Calculated properties

| Crystal | Symmetry | Case | Theory | Remark | ΔHf [eV atom⁻¹] | lab value |
|---|---|---|---|---|---|---|
| Mn4InAlB4 | Cmmm | - | AM05 | doubtful: it includes the strain energy of another functional's geometry | -0.2 | - |
| Ta2VAl9 | Fmmm | - | GGA-PBEsol | - | -0.3 | - |
| AlBNSb | P3m1 | - | rev-vdW-DF2 | - | 0.3 | - |
| cubic antiperovskite Ca3PbO | - | - | GGA-PBE | doubtful: it includes the strain energy of another functional's geometry | -1.5 | - |
| Pb2F2ClBr | P4mm | - | GGA-PBE | - | -1.8 | - |
| ZrHfO4 | Pnc2 | - | GGA-PBEsol | - | -3.6 | - |
| CaFe2HfO6 | R32 | - | GGA-PBE | - | -2.1 | - |
| YGa2InN4 | I-4m2 | - | r2SCAN+SOC | doubtful: it includes the strain energy of another functional's geometry | -0.5 | - |
| LaNi2Si3 | P6/mmm | - | PET-OMat-S (machine-learned potential) | - | -0.6 | - |
| HfV2Ni9 | R-3m | - | GGA-PBE | - | -0.3 | - |
| silver gallium sulfide (AgGaS2) | R3m | - | PBEsol+D3 | - | -0.5 | AgGaS2 (I-42d): formation enthalpy -302.8 kJ/mol (298 K, EMF) |
| Pb2SnTiO6 | P4mm | - | GGA-PBEsol | - | -1.9 | - |
| MoTeO4 | Cmmm | - | GGA-PBE | doubtful: it includes the strain energy of another functional's geometry | -1.2 | - |
| NaCuH2S2 | C2 | - | GGA-PBEsol | - | -0.4 | - |
| HfSnSi2O8 | I-4m2 | - | DFT-LDA | doubtful: it includes the strain energy of another functional's geometry | -3.1 | - |
| indium monoselenide (InSe) | - | sheet | r2SCAN+SOC | - | -0.7 | - |